Q: What does MACE-MPA-0 (machine-learned potential) give for tetragonal Br1 I1 Li4 O1 in I4mm?
A: The formation energy from the elements is -1.67 eV atom⁻¹.

Task: estimate the rev-vdW-DF2 result for orthorhombic Al4 Ge1 Lu2 Si1 Zn2 in Amm2 (remark: doubtful: the cell isn't fully relaxed).
Answer: formation energy from the elements -0.25 eV atom⁻¹